A neutral iron-on-nickel antisite defect (FeNi) in FeCoNi₂ (P4/mmm) (32-atom supercell, elemental reference states) was studied in DFT (r2SCAN), where its ΔE_f equals 0.36 eV.

Within DFT (r2SCAN), the (110) surface of NaLiZnSe2 (C2/m) (3.8 Å film) is found to have an electron affinity (EA) of 2.27 eV.

Within HISS, the Ga₄GeSb₂Te(100) surface (I4̄2m) (12.1 Å thick film) is found to have a computed band gap of 0.97 eV.

Within vdW-DF-C09, LuH₃ (P3̄c1) (remark: doubtful: it includes the strain energy of another functional's geometry) is found to have an E_form of -0.75 eV/atom.